Cu2Ga2SO3 (space group Cm) by LDA -> energy of formation -1.16 eV per atom
MnTe5 (space group P2/m) by MS1 -> energy of formation -0.13 eV per atom
Ga5NPAs3 (space group Cm) by PBEsol -> energy of formation -0.27 eV per atom
Ti2W3CN4 (space group P3m1) by PET-OMat-S (machine-learned potential) -> energy of formation -0.85 eV per atom
YFeSi (space group P4/nmm) by HSE06 -> energy of formation -0.29 eV per atom
YZr2B6 (space group P6/mmm) by HSE06 (remark: doubtful: it includes the strain energy of another functional's geometry) -> energy of formation -0.94 eV per atom
CoIn4 (space group Pm-3m) by PBEsol -> energy of formation 0.06 eV per atom
Y6Zn3HgIn2 (space group I4mm) by PET-OMat-S (machine-learned potential) -> energy of formation -0.45 eV per atom
Y3Sc3PtSi2 (space group P-62m) by vdW-DF3-opt2 -> energy of formation -0.77 eV per atom
ZrRuNiIn (space group F-43m) by r2SCAN+rVV10 -> energy of formation -0.41 eV per atom
SnSi2Ge3 (space group P3m1) by optB88-vdW -> energy of formation 0.10 eV per atom
Zn5S4Se (space group Imm2) by PET-OMat-S (machine-learned potential) -> energy of formation -0.79 eV per atom